Within r²SCAN, an O atom (bonded to 1 In, 1 Ga and 1 Zn; 3.15 Å from the defect) at interstitial H (charge -1; as H on metal; nearest metals Zn at 1.7 Å, Ga at 1.8 Å, Ga at 3.0 Å, Zn at 3.3 Å and Ga at 3.3 Å) in amorphous InGaZnO4 generated with a cooling rate of 3 K/ps (remark: such values missed their lab check; a learned potential made the glass; usually not the lowest form at this charge; includes a lasting rearrangement of the glass) is found to have a ¹⁷O quadrupolar coupling constant C_Q of 5.19 MHz and an asymmetry parameter of the nuclear quadrupole interaction of 0.38. Within rev-vdW-DF2//r2SCAN+rVV10, the reaction O-H* + HfCl4 → O-HfCl3* + HCl at a full inhibitor layer of trimethoxy(phenyl)silane (bound by SiPh(OMe)3 + H* → SiC8H11O2* + CH4O; 2.1 per nm²), less one molecule per cell, on amorphous SiO2 surface bearing 4.1 OH groups per nm² (simulation cell cross-section 1.45 nm²) (remark: not checked against measurements; one patch of a glass that a learned potential made; the reference layer relaxed to a lower form; the slab has a lower form) is found to have an apparent activation energy relative to the separated reactants of -0.51 eV, a reaction barrier from the adsorbed state of 0.64 eV, a ΔE_TS, inhibited minus uninhibited surface, each at its best site of -0.04 eV, an adsorbed-product state energy with respect to the isolated reactants of -0.79 eV and an overall reaction energy, separated reactants to separated products of -0.44 eV. SiMe4 adsorbed on amorphous HfO2 with 6.7 OH per nm² (undissociated, 0.84 molecules/nm²) was studied in HSE06-D3//r2SCAN+rVV10 (remark: not checked against measurements; one small patch, and a learned potential made the glass), where its electronic adsorption energy ΔE_ads, exothermic negative equals -0.85 eV. The reaction C4H11OSi* + H2 → SiMe3(OMe) + H* at a full inhibitor layer of methoxytrimethylsilane (bound by SiMe3(OMe) → SiC4H11O* + ½ H2; 2.6 per nm²) on bare Mo(110) slab (simulation cell cross-section 1.54 nm²) was studied in optB88-vdW//r2SCAN+rVV10 (remark: r2SCAN+rVV10 missed its lab check on layers' densities and losses), where its adsorbed-product state energy with respect to the isolated reactants equals -0.42 eV, its overall reaction energy, separated reactants to separated products equals 0.53 eV and its byproduct desorption energy, E_des equals 0.94 eV. CH3CH(CH3)OH on Ru(0001) was studied in RPBE//rev-vdW-DF2 (remark: the same calculation in rev-vdW-DF2 missed its lab check), where its adsorbate binding energy (negative = attractive) equals -0.02 eV and its formation energy (gas-phase references: CH4, H2O, H2) equals 2.57 eV. atomic F adsorbed on Si(111), with one OH on each top Si atom (θ = 0.87 nm⁻²) was studied in r2SCAN+rVV10 (remark: an idealized termination; a bond of the surface opens), where its shortest bond from adsorbate F to surface Si equals 1.62 Å.